Calculated properties

WC predicts that Au2Nb3 (I4/mmm) has a density of states within about 0.4 eV of the Fermi level of 0.660 states/eV per atom.
DFT-HSE06 predicts that a neutral Y vacancy (site 2 of 4) in Y4ScSe7 (Cm) (36-atom cell) has a density of states within about 0.4 eV of the Fermi level of 0.001 states/eV per atom.
DFT-HSE06 predicts that Al2NiRh (P4/mmm) has a density of states within about 0.4 eV of the Fermi level of 0.351 states/eV per atom.
r2SCAN+D3(BJ)-ATM gives vanadium at the tantalum position in a sheet of Ta2CS2 (1 out of 14) a density of states within about 0.4 eV of the Fermi level of 0.260 states/eV per atom.
DFT-HSE06 gives a neutral P vacancy in Sc7P3 (P63mc) (40-atom cell) a density of states within about 0.4 eV of the Fermi level of 0.652 states/eV per atom.
HSEsol gives ZnAu3Y4 (P4/mmm) a density of states within about 0.4 eV of the Fermi level of 0.475 states/eV per atom.
DFT-r2SCAN gives YAgCu (I4mm) a density of states within about 0.4 eV of the Fermi level of 0.385 states/eV per atom.
DFT (LDA) predicts that Ca2Nb2SnGe (Cmcm) has a density of states within about 0.4 eV of the Fermi level of 0.645 states/eV per atom.
DFT-HSE06 predicts that the point defect Ga(Al) (site 3 of 4) in Al9CoMoNb (P312) (1 out of 27) has a density of states within about 0.4 eV of the Fermi level of 0.394 states/eV per atom.
DFT (LDA) gives a neutral Ir vacancy (4-fold site) in Ca2RhIr3Sn4 (P-4m2) (30-atom cell) a density of states within about 0.4 eV of the Fermi level of 0.524 states/eV per atom.
DFT-PBEsol gives NbZnF6 (Immm) (remark: doubtful: the average over energy may be far from the value at the Fermi level itself, and can even change the other way) a density of states within about 0.4 eV of the Fermi level of 1.017 states/eV per atom.
DFT-PBEsol predicts that the point defect Al(i)^0 in Al4Zn3MgBa2 (P-4m2) (supercell size: 30 atoms) has a density of states within about 0.4 eV of the Fermi level of 0.415 states/eV per atom.